monoclinic HfO2, Br on the O site (BrO), O sublattice position coordinated by 3 Hf atoms, mean separation 2.08 Å, total spin magnetization 1 μB (charge state +2), 0 μB (charge state +1) by DD-r²SCAN (remark: it has rearranged away from the named sites; one charge is never the lowest (negative U); the host also self-traps holes; such values missed their lab check) -> vertical hole photoionization energy of the defect in charge state +2 2.54 eV
β-Ga2O3 (#12), C interstitial (C(i)), spin state with total moment 1 μB for defect charge +3 and 0 μB for defect charge +2, metastable form of the defect at charge +3 by HSE06 (remark: one charge is never the lowest (negative U); the host also self-traps holes; such energies were too low in their lab check) -> vertical hole photoionization energy of the defect in charge state +3 3.25 eV
beta-Si3N4, Hf on the Si site (HfSi), total spin moment of 1 μB in the -1 charge state and 0 μB in the -2 charge state by HISS (remark: such values missed their lab check) -> E_opt (vertical), electron photoionization to the conduction band from charge -2 2.66 eV, vertical emission energy for radiative hole capture at charge state -2 3.97 eV
low quartz (SiO2), Cu interstitial (Cu(i)), total spin moment of 0 μB in the +1 charge state and 1 μB in the 0 charge state by HSE06 (remark: one charge is never the lowest (negative U); such energies were too low in their lab check) -> E_opt (vertical), electron photoionization to the conduction band from charge 0 4.21 eV, vertical emission energy for radiative hole capture at charge state 0 3.61 eV
InGaZnO4 (#10), Hf on the In site next to a missing O atom (HfIn–VO), cation-ordered, In site with 6 O neighbours (mean 2.19 Å) and O site with 3 In + 1 Zn neighbours (mean 2.12 Å), moment 1 μB in charge state +2 and 0 μB in charge state +1, metastable configuration at charge +2 by r2SCAN (remark: one charge is never the lowest (negative U); the pair isn't bound at some charges; such energies were too low in their lab check) -> E_opt (vertical), electron photoionization to the conduction band from charge +1 1.69 eV, vertical emission energy for radiative hole capture at charge state +1 0.10 eV
baddeleyite (ZrO2), Re on the Zr site (ReZr), total spin moment of 3 μB in the 0 charge state and 2 μB in the -1 charge state by HSE06 (remark: such energies were too low in their lab check) -> E_opt (vertical), electron photoionization to the conduction band from charge -1 1.46 eV